Calculated properties

compound, space group, functional, Fermi-level DOS projected onto Pd 4d orbitals (per eV per Pd atom), Fermi-level DOS projected onto Au 5d orbitals (per eV per Au atom), Fermi-level DOS projected onto In 5s orbitals (per eV per In atom), Fermi-level DOS projected onto In 5p orbitals (per eV per In atom)
orthorhombic PdAu5In2, Pbam, r²SCAN, 0.34, 0.10, 0.11, 0.49